## Rh Σ5 (001) twist GB (fcc) with Mg, Γ = 1/0.72 atoms/nm²
DFT (PBEsol) results
remark: the same calculation in r2SCAN missed its lab check
segregation energy at the most stable site, relative to a substitutional site in bulk Rh (negative = favorable segregation): -0.49 eV

## hydrogen-covered 4H-SiC(000-1), reaction H* + H* → H2(g) (recombinative desorption) at two neighbouring top atoms (C-H and C-H), 0.98 nm² surface cell
r2SCAN+rVV10 results
d(H–H) at the TS (bond formed): 0.85 Å
transition-state interatomic distance of the C–H bond broken in the reaction, smaller of two values: 1.85 Å
transition-state interatomic distance of the C–H bond broken in the reaction, larger of two values: 1.86 Å
lower bound on the TS imaginary frequency: 1118 cm^-1

## Sb_i in CDO (SiCOH), CH3/Si = 2/3, ensemble mean over amorphous models, lowest-energy site in each
HSE06 on r2SCAN geometries results
remark: not checked against measurements; the glass is a bond-switching model
(2+/1+) double donor level above the valence band: 1.02 eV
(1+/0) donor level above the valence band: 3.16 eV
(0/1-) acceptor level above the valence band: 5.39 eV

## Lu5 Pb3 (space group P6$_3$/mcm, hexagonal), geometry optimized at the r²SCAN level
PBEsol + Boltzmann transport with a constant mean free path results
remark: the same calculation in r2SCAN missed its lab check
Hall carrier concentration n$_H$ at 295 K (from the magnitude of the mean R$_H$): 0.704 ×10²² cm⁻³
Hall mobility μ$_H$ at 295 K per nanometer of mean free path: 2.21 cm² V⁻¹ s⁻¹

## InGaZnO$_4$ in a low-density amorphous state at 4.75 g/cm³, O atom (bonded to 3 In; 3.65 Å from the defect) at an O vacancy (charge +2; the missing O was bonded to 3 In; nearest metals In at 2.4 Å, In at 2.6 Å, In at 2.9 Å, Zn at 3.1 Å and In at 4.0 Å)
DFT (r2SCAN) results
remark: such values missed their lab check; a learned potential made the glass; the sign means little, as η is near 1
C_Q (e²qQ/h) of ¹⁷O: 4.14 MHz
asymmetry parameter of the nuclear quadrupole interaction: 0.99

## amorphous Al$_2$O$_3$ surface with an OH density of 7.2 nm⁻², reaction CH3O3S* + H2 → MeSO3H + H* at a full inhibitor layer of methanesulfonic acid (bound by MeSO3H + OH* → CH3SO3* + H2O; 3.6 per nm²), 1.11 nm² supercell
r2SCAN+rVV10 results
remark: this method missed its lab check on layers' densities and losses; a lower path may exist; one patch of a glass that a learned potential made; the reference surface relaxed to a lower form; the slab has a lower form
reaction barrier from the adsorbed state: 2.12 eV
transition-state energy relative to the separated reactants: 2.06 eV

## bilayer of α-In2Se3-type Ga2Se3 (fourfold side down) on α-In2Se3-type Ga2Se3 (fourfold side up) in AcBbA AcCbA stacking, bottom-up stacking notation, uppercase anions
optB86b-vdW results
remark: not checked against measurements; sensitive to the choice of valence shells
energy relative to AcBbA BaAcB stacking: 73.11 meV per unit cell
vertical distance between the nearest atomic planes of adjacent layers: 3.878 Å

## β-Si3N4(0001) with 6.0 NH2 and 6.0 NH per nm², etch step (*N)2(*NH)SiBr + HF(g) → (*N)2SiBrF···*NH2 (HF adding across the Si-N back bond (to *NH)), 1.50 nm² cell
r2SCAN+rVV10 results
remark: other bonds change too; the product isn't quite the equation's
zero-point energy difference, product minus isolated reactants: 0.13 eV

## gas-phase dissociative electron attachment e⁻ + SiMe3I → SiMe3 + I⁻
CCSD(T)//ωB97X-D3(BJ) results
remark: not checked against measurements
thermochemical reaction threshold ΔE(0 K): 0.53 eV

## gas-phase reaction Al(CH3CH(CH3)O)(N(CH3)2)2 → Al(N(CH3)2)2(CH3CHO) + CH3
a collision-limit estimate on ωB97M-V//PBE0-D3(BJ) with Lindemann falloff results
remark: not checked against measurements
upper bound on the rate constant as log10(k/s⁻¹), 300 °C, 100 Pa N$_2$: -13.0

## two-atom system of uncharged Ar and Tc in free space, zero of energy at infinitely separated atoms, lowest electronic state obtained
scalar-relativistic MP2 results
remark: not checked against measurements
two-body interaction energy at 0.7 Å separation: 496.1 eV
two-body interaction energy at 0.8 Å separation: 306.7 eV
two-body interaction energy at 0.9 Å separation: 187.7 eV
two-body interaction energy at 1 Å separation: 118.4 eV
two-body interaction energy at 1.1 Å separation: 76.72 eV
two-body interaction energy at 1.2 Å separation: 51.13 eV

## clean Ru(0001), reaction AlCl3 → AlCl2* + Cl* at a full inhibitor layer of (dimethylamino)trimethylsilane (bound by SiMe3(NMe2) → SiC5H14N* + ½ H2; 1.9 per nm²), 1.57 nm² supercell
r2SCAN+rVV10 results
remark: the inhibitors move aside, over an unknown barrier
net Bader charge of the reacting Al atom at the TS: 2.10 e
net Bader charge of the reacting Cl atom at the TS: -0.64 e

## gas-phase dissociative electron attachment e⁻ + TeH(NHMe) → TeH⁻ + NHMe
r2SCAN-D4//ωB97X-D3(BJ) results
remark: not checked against measurements
thermochemical reaction threshold ΔE(0 K): -0.30 eV

## scandium-doped tetragonal ZrO$_2$ (space group P42/nmc) with Sc on 6.25% of its cation sites and compensating vacancies on 1.56% of its O sites, coherent with the (001) plane of the polar phase at 0% biaxial strain, in its own most stable orientation, one SQS supercell (Zr$_{30}$Sc$_2$O$_{63}$)
r2SCAN+rVV10 results
mass per unit volume: 5.895 g cm⁻³
effective polar phonon frequency: 206 cm^-1

## freestanding ZrO$_2$ membrane with (-111) faces and 5 cation layers, derived from the monoclinic P21/c polymorph, 2 H$_2$O adsorbed on each surface per 44 Å² cell
one-shot HSE06 on r2SCAN+rVV10 orbitals and geometries results
remark: the same calculation in r2SCAN+rVV10 missed its lab check
surface formation energy (mean of both faces, relative to the crystal and free H2O at 0 K): 0.22 J/m^2
reaction energy per H$_2$O taken up by the bare film (negative if exothermic): -1.141 eV

## 2H-MoS$_2$, Ba on the Mo site ($\mathrm{Ba_{Mo}}$)
r2SCAN+rVV10 with HSE06 band edges results
remark: a charge may not be stable; not converged with the cell's size
(1+/0) donor level above the valence band: 0.09 eV
(1+/0) donor level below the conduction band: 1.39 eV
(1-/2-) double acceptor level above the valence band: 1.20 eV
(1-/2-) double acceptor level below the conduction band: 0.28 eV

## a-In–Ga–Zn–O with cation ratio In:Ga:Zn = 2:2:1, O atom (bonded to 2 In, 1 Ga and 1 Zn at 1.93 to 2.24 Å), pristine, quenched model 6
DFT (r2SCAN) results
remark: such values missed their lab check; a learned potential made the glass
C_Q (e²qQ/h) of ¹⁷O: -2.84 MHz
asymmetry parameter of the nuclear quadrupole interaction: 0.67

## TaN(001)–amorphous Al$_2$O$_3$–TaN(001) junction, N atom (bonded to 1 Al at 2.06 Å and 5 Ta at 2.21 to 2.35 Å; in the electrode's outer plane) in a stack
r2SCAN ΔSCF results
remark: atoms' shifts narrowly missed their lab check; one small model of the interface; the stack has a lower, rebuilt form
nitrogen 1s photoelectron binding energy E$_b$ below the Fermi level, calibrated to one experimental reference line: 397.81 eV
N 1s binding energy shift relative to the average peak position in the electrode interior: -0.19 eV

## the Σ19 (331)[1-10] symmetric tilt grain boundary in CsCl-type RuAl
DFT (r2SCAN) results
remark: not checked against measurements
interfacial work of separation: 3.61 J/m^2

## the reaction MoO2I2(g) + 2 SiH4(g) → Mo(s) + 2 SiO(g) + 3 H2(g) + 2 HI(g)
ωB97M(2) with measured sublimation enthalpies results
remark: the same calculation in ωB97M-V missed its lab check
reaction enthalpy at 298 K: 2.45 eV

## porous low-k organosilicate glass (SiCOH) with two methyl groups per three Si atoms (simulated as Si$_{27}$C$_{18}$O$_{45}$H$_{54}$), one H2O molecule, deepest energy well in a single cell, centered 2.43 Å from the closest atom of the undisturbed matrix, with a closest contact of 1.93 Å between H and O
PBE0-D3(BJ) on r2SCAN+rVV10 geometries results
remark: not checked against measurements; the glass is a bond-switching model
incorporation energy E$_{inc}$ (free-gas reference, negative means bound): -0.48 eV

## rutile-structured TiO$_2$ with Ti-site Zr substitution (1 in 8 f.u.), P-1 phase under (101) epitaxial strain to match RuO$_2$
HSE06 on r2SCAN+rVV10 geometries results
remark: not checked against measurements; for one orientation of the dopants
computed bandgap energy: 3.54 eV

## wurtzite AlN doped with 16.7% La on the cation sites, (0001) thin film under -2% biaxial strain, one quasirandom Al$_{40}$La$_8$N$_{48}$ supercell
DFT (r2SCAN) results
remark: the same calculation in r2SCAN+rVV10 missed its lab check
kt²: 1.7 %

## CaF2-type CoSi$_2$, vacancy-assisted diffusion of substitutional Pt on Co sites, path: the lowest for long-range travel
DFT (PBEsol) results
remark: a rival form or path lies close; not checked against measurements
migration volume ΔV$_m$ = ∂E$_m$/∂P: 6.2 Å^3
lowest slope of migration energy vs. tensile biaxial strain in the (001) plane among hop orientations: -105 meV/%
dE_m/dε for in-plane biaxial strain, (001) plane (ε > 0 in tension, max. over orientations): 13 meV/%
(∂E$_m$/∂ε)_min over orientations, uniaxial stress along [100], tension positive: -63 meV/%
max. dE_m/dε over orientations (uniaxial stress ∥ [100], tensile ε > 0): 11 meV/%

## SiO$_2$/Si(001) (model 2), Si atom (bonded to 1 H at 1.50 Å, 1 O at 1.74 Å and 3 Si at 2.39 to 2.50 Å; bonded to the added H; 0.8 Å into the Si from the interface) at interstitial H (charge -1; at the interface) in a stack
r2SCAN ΔSCF on HSE06 geometries results
remark: atoms' shifts narrowly missed their lab check; one small model of the interface; the frozen core made Si's shifts 12% too large in test molecules
Si 2p CLS vs. the same atom with the defect absent: -0.77 eV

## C (space group Fd-3m, cubic), Sb substitutional ($\mathrm{Sb_{C}}$)
DFT (r2SCAN) results
number of unpaired electrons in the +1 charge state: 0.0
number of unpaired electrons in the 0 charge state: 1
Sb local moment for q = 0 (PAW sphere): 0.04 Bohr magnetons

## the gas-phase dissociative electron attachment e⁻ + GeI → Ge⁻ + I
PBE0-D3(BJ)//ωB97X-D3(BJ) results
remark: not checked against measurements
thermochemical reaction threshold ΔE(0 K): 1.67 eV

## EtOH adsorbed on hydroxylated monoclinic HfO2(-111), with 2.3 terminal OH, 2.3 bridging OH and 2.3 H2O per nm², molecularly adsorbed at 0.76 per nm²
r2SCAN+rVV10 results
shortest O_ads–Hf_surf bond distance: 2.30 Å
largest change in O-H bond length on adsorption: 0.019 Å
largest change in C-O bond length on adsorption: 0.016 Å

## perovskite SrTiO3, (111) film at -1% biaxial strain, space group C2/c, pseudocubic axes a ≤ b ≤ c
PBEsol on r2SCAN+rVV10 geometries results
remark: this method missed its lab check; its symmetry isn't settled
optical dielectric constant along the a axis: 6.30
b-axis optical permittivity: 6.30
ε$_∞$ (E ∥ c): 6.30

## Si4O5N2 on Si(001), Si dangling bond (backed by three Si, a centre of the Pb family) near the interface, 0.9 Å into the Si from interface 1, total charge 0, reaction: Si-H → bare Si + H in a nearby bond
r2SCAN + transition-state theory with a kT/h prefactor results
remark: one path at one site in one model; the same calculation in HSE06 missed its lab check
lg(k$_f$/s⁻¹), ZPE-corrected, at 125 °C: -17.1
lg(k$_f$/s⁻¹), ZPE-corrected, at 400 °C: -4.6
base-10 logarithm of the reverse rate constant (s⁻¹) including zero-point energy at 125 °C: 6.9
base-10 logarithm of the reverse rate constant (s⁻¹) including zero-point energy at 400 °C: 9.6

## fcc Ir Σ11 (113)[1-10] symmetric tilt grain boundary containing Cu solute, Γ = 1/0.86 atoms/nm²
DFT (r2SCAN) results
remark: not checked against measurements
FS segregation energy with the solute staying at the site exposed by cleavage, substitutional site in bulk Ir as zero (negative = bound): -0.75 eV

## Cl⁻ formation from gas-phase VOCl$_3$⁻ by neutral loss of VOCl$_2$
ωB97M-V//ωB97X-D3(BJ) results
remark: not checked against measurements; unsure, as CCSD(T) disagrees
dissociation energy at 0 K: 3.24 eV